Simulation summary

Sr2BrClI2 (Cm) | BEEF-vdW | volume per atom 44.5 Å^3/atom
SbGa3Se4S2 (Cm, no. 8) | r²SCAN | reciprocal of the direction-averaged inverse hole effective mass 0.917 m₀ | highest Gamma-point phonon wavenumber of the calculated cell 341.3 cm-1